DFT results

Compound; Space group; System; Theory; Remark; Result
orthorhombic HfO2(100)/amorphous Al2O3 stack; -; "O atom (bonded to 3 Al at 1.83 to 1.92 Å and 1 Hf at 2.38 Å; 0.8 Å into the amorphous Al2O3 from the interface) in a stack"; PBEsol ΔSCF on HSE06 geometries; "atoms' shifts narrowly missed their lab check; one small model of the interface"; "O 1s binding energy shift relative to the average inside the amorphous Al2O3 0.08 eV; ΔEB(O 1s, initial state) relative to the amorphous Al2O3 interior mean 0.42 eV; screening contribution to the O 1s binding energy shift relative to the average in the amorphous Al2O3 interior -0.34 eV"
Ru2Al3; I4/mmm; vacancy-assisted La migration, Al-substitutional, in a pair with V_Al, rich limits at Δμi = 0 or zero vacancy formation energy, whichever is reached first, without other compounds; RPBE on r²SCAN geometries; "the same calculation in r2SCAN missed its lab check; diffusion in real samples may be far faster"; "activation energy of diffusion with equilibrium vacancies, Ru-rich 2.70 eV; activation energy of diffusion with equilibrium vacancies, Al-rich 3.82 eV"
unsupported (100) nanosheet comprising 6 cationic layers of orthorhombic Pca21-Hf0.5Zr0.5O2; -; polar axis c, Hf and Zr in alternate planes, 1×2 cell, bare, doped with 1 La for Hf and 1 F for O per 51 Å² cell, dopants in the second cation layer at the face with the lower vacuum level before doping; PBEsol on r²SCAN+rVV10 geometries; not checked against measurements; "La doping energy relative to hexagonal La2O3 and HF as reactants and monoclinic HfO2 and H2O as products -0.835 eV per La; ΔE_vac(doped) − ΔE_vac(undoped), both taken as the originally higher-E_vac face minus the originally lower one -0.53 eV"
perovskite BaZrO3 with 1 Al for Zr and 1 Nb for Zr in 8 formula units; -; lowest arrangement found, stress-free, space group Pm-3m; r²SCAN+rVV10; not checked against measurements; "⟨Ba–X⟩ bond length 2.924 Å; minimum first-shell bond length R_min of Ba 2.841 Å; effective coordination number of Ba 11.8; maximum Ba displacement from the ideal position 0.11 Å; ⟨Zr–X⟩ bond length 2.092 Å; minimum first-shell bond length R_min of Zr 2.066 Å"
(Sc, Cl)-codoped ZrO2 in the antipolar Pbca structure (6.25% cation and 3.12% anion substitution, respectively); -; σ = 0, single SQS configuration, Zr30Sc2O62Cl2; LDA; not checked against measurements; energy relative to the polar orthorhombic Pca2_1 phase -16.8 meV per formula unit
Ta2N; P-3m1; free-standing 1.24 nm thick (10-10) film, 14 atomic layers, both faces Ta-terminated and cut 0.89 Å above the next Ta layer, 300 K, current along [1-210]; RPBE on rescaled r²SCAN geometries; "not checked against measurements; functionals differ widely on its moments"; "ballistic electrical conductance per unit width with a rigid -0.2 eV shift of the Fermi level 9.72 G₀/nm; ballistic electrical conductance per unit width with a rigid -0.1 eV shift of the Fermi level 9.41 G₀/nm; ballistic electrical conductance per unit width with a rigid +0.1 eV shift of the Fermi level 8.91 G₀/nm; ballistic electrical conductance per unit width with a rigid +0.2 eV shift of the Fermi level 8.67 G₀/nm"
O vacancy near the interface of HfO2 on SiO2 on Si(001); -; 0.1 Å into amorphous HfO2 from interface 3 (the second SiO2/HfO2 interface), site bonded to 2 Hf + 1 Si; HSE06; "one site in one model; this method missed its lab check"; 29Si isotropic hyperfine interaction at the main spin-bearing atom, charge state +1 -1203.1 MHz
cubic yttrium oxide; -; complex of a Si atom occupying an Y lattice site and a Zr atom occupying an Y lattice site (SiY–ZrY), charge +1, spin 1/2, on the Y site with 6 O at a mean 2.28 Å and the Y site with 6 O at a mean 2.28 Å, about C1 symmetry, nucleus: Zr with 6 O at 2.05 to 2.76 Å, part of the defect and with the most spin; r²SCAN on HSE06 geometries; "not checked against measurements; this charge is never the stable one"; CQ(⁹¹Zr) -52.4 MHz